crystal; space group; theory; calculated electronic band gap [eV]
B2 ZnRh; -; optB88-vdW; 0.00
Cd2InP; Cmcm; PBE; 0.00